DFT results

1. MoIr (space group Pmma): vdW-DF2 calculated band gap 0.0 eV
2. BaLaPd<sub>2</sub>Sb<sub>2</sub> (space group P-3m1): DFT-r2SCAN lattice constant a 4.609 Å, lattice constant c 9.102 Å
3. Ti<sub>3</sub>Si (space group Pm-3n), neutral vacancy on the Ti sublattice, 32-atom cell: DFT-PBEsol density of states within about 0.4 eV of the Fermi level 1.326 states/eV per atom
4. VO<sub>2</sub> (space group I4/m): HSE03 magnetic moment 0.3 μB per atom